Simulation summary

Compound & Symmetry & Case & Functional & Remark & Result \\
\hline
Pd$_4$Mn & I4/m & (001) facet, thickness t = 7.8 Å & DFT-PBEsol & not the ground state & DOS near E$_F$ (about ±0.2 eV) 1.070 states/eV per atom; degree of spin polarisation around E$_F$ 20.67 %; maximum spin magnetic moment on a single atom 4.152 μ_B \\
HfPd2Au6 & - & (100) film, about 12 Å thick (on the ordered crystal's own axes), with Ag for the outermost Au & hybrid DFT (HSE06) & - & DOS near E$_F$ (about ±0.2 eV) 0.339 states/eV per atom \\
Fe$_2$GdB$_2$ & I4/mmm & (101) facet, thickness t = 10.0 Å & hybrid DFT (HSE06) & - & DOS near E$_F$ (about ±0.2 eV) 0.245 states/eV per atom; degree of spin polarisation around E$_F$ 26.26 %; maximum spin magnetic moment on a single atom 7.115 μ_B \\
Ru$_3$Ti$_5$ & P4/mmm & - & r2SCAN+SOC & - & DOS near E$_F$ (about ±0.2 eV) 0.680 states/eV per atom \\
PdTa & P4/mmm & - & HISS & - & DOS near E$_F$ (about ±0.2 eV) 0.578 states/eV per atom; average electron speed at the Fermi level 6.496 10⁵ m/s \\
Pt8Ag & P-31m & (0001) surface, 13.6 Å film & DFT (r2SCAN) & doubtful & DOS near E$_F$ (about ±0.2 eV) 1.479 states/eV per atom \\
Ni$_4$Sc$_5$Mg & P4/mmm & (110) facet, thickness t = 4.5 Å & r2SCAN+rVV10 & - & DOS near E$_F$ (about ±0.2 eV) 0.857 states/eV per atom \\
FeSc$_6$Se$_2$ & P$\bar{6}$2m & - & HISS & - & DOS near E$_F$ (about ±0.2 eV) 0.656 states/eV per atom \\
PdLaMg$_2$ & Cmcm & - & hybrid DFT (HSE06) & - & DOS near E$_F$ (about ±0.2 eV) 0.477 states/eV per atom \\
ZnCaBa & P4/mmm & (110) facet, thickness t = 10.9 Å & DFT-PBEsol & - & DOS near E$_F$ (about ±0.2 eV) 1.103 states/eV per atom \\
AlGa$_2$Ni$_4$Y & R$\bar{3}$m & (10$\bar{1}$0) facet, thickness t = 3.5 Å & DFT-PBEsol & doubtful & DOS near E$_F$ (about ±0.2 eV) 0.473 states/eV per atom \\
RhMg$_2$Ca$_8$ & C2/m & (001) facet, thickness t = 20.1 Å & hybrid DFT (HSE06) & - & DOS near E$_F$ (about ±0.2 eV) 0.732 states/eV per atom \\
Ag$_2$Te$_2$Se & C2/m & (001) facet, thickness t = 17.1 Å & hybrid DFT (HSE06) & - & DOS near E$_F$ (about ±0.2 eV) 0.564 states/eV per atom \\
Co$_2$NbSc & P4/mmm & (110) facet, thickness t = 8.6 Å & DFT (r2SCAN) & - & DOS near E$_F$ (about ±0.2 eV) 0.675 states/eV per atom; degree of spin polarisation around E$_F$ 18.53 %; maximum spin magnetic moment on a single atom 1.268 μ_B \\
Au$_2$Pd$_8$Te & C2/m & (110) facet, thickness t = 11.6 Å & DFT (r2SCAN) & - & DOS near E$_F$ (about ±0.2 eV) 0.759 states/eV per atom \\
In$_2$Ag$_2$AuPd$_2$ & C2/m & (100) facet, thickness t = 4.6 Å & DFT (r2SCAN) & doubtful & DOS near E$_F$ (about ±0.2 eV) 0.389 states/eV per atom \\
Ga$_2$CoZr & Cmcm & (010) facet, thickness t = 9.4 Å & hybrid DFT (HSE06) & - & DOS near E$_F$ (about ±0.2 eV) 0.517 states/eV per atom \\
ZrHf$_3$CN$_2$ & R3m & (11$\bar{2}$0) facet, thickness t = 4.8 Å & DFT-PBEsol & - & DOS near E$_F$ (about ±0.2 eV) 0.635 states/eV per atom \\
VTa$_2$C$_2$ & R$\bar{3}$m & (11$\bar{2}$0) facet, thickness t = 9.2 Å & r2SCAN+SOC & - & DOS near E$_F$ (about ±0.2 eV) 0.566 states/eV per atom \\
TaNbC2 & I41/amd & (001) surface, 11.1 Å film & PBEsol+SOC & - & DOS near E$_F$ (about ±0.2 eV) 0.363 states/eV per atom \\
Ga$_2$MoNb$_2$ & P4/mbm & (100) facet, thickness t = 6.7 Å & DFT (r2SCAN) & - & DOS near E$_F$ (about ±0.2 eV) 0.825 states/eV per atom \\
In$_3$Pd$_2$Ca$_2$ & C2/m & - & hybrid DFT (HSE06) & - & DOS near E$_F$ (about ±0.2 eV) 0.343 states/eV per atom \\
ScZr4In & Cmmm & - & optB86b-vdW & - & DOS near E$_F$ (about ±0.2 eV) 1.172 states/eV per atom \\
GaAg$_2$SrSi & I4mm & (100) facet, thickness t = 6.7 Å & HISS & - & DOS near E$_F$ (about ±0.2 eV) 0.476 states/eV per atom \\
C14 LuMg$_2$ & P6$_3$/mmc & (10$\bar{1}$0) facet, thickness t = 15.4 Å & MS-B86bl & - & DOS near E$_F$ (about ±0.2 eV) 0.932 states/eV per atom \\
MoP & I4$_1$md & (110) facet, thickness t = 4.5 Å & DFT (r2SCAN) & - & DOS near E$_F$ (about ±0.2 eV) 0.855 states/eV per atom \\
Au$_2$PdMg$_8$ & Immm & (001) facet, thickness t = 18.7 Å & DFT-PBEsol & - & DOS near E$_F$ (about ±0.2 eV) 0.396 states/eV per atom \\
SnRuLa$_3$ & P2$_1$/m & - & hybrid DFT (HSE06) & - & DOS near E$_F$ (about ±0.2 eV) 0.606 states/eV per atom \\
Sn$_2$Au$_3$Pd$_2$ & C2/m & (010) facet, thickness t = 5.2 Å & hybrid DFT (HSE06) & - & DOS near E$_F$ (about ±0.2 eV) 0.377 states/eV per atom \\
CuTiHf & P4/nmm & (110) facet, thickness t = 10.8 Å & MS0 & - & DOS near E$_F$ (about ±0.2 eV) 1.009 states/eV per atom \\
Co$_4$MgGe$_6$ & I$\bar{4}$2m & (001) facet, thickness t = 12.9 Å & hybrid DFT (HSE06) & - & DOS near E$_F$ (about ±0.2 eV) 0.187 states/eV per atom \\
In3Se4 & C2/m & (010) surface, 9.9 Å film & DFT (LDA) & doubtful: a missing or small moment may come from starting with too little spin, or none & DOS near E$_F$ (about ±0.2 eV) 0.120 states/eV per atom \\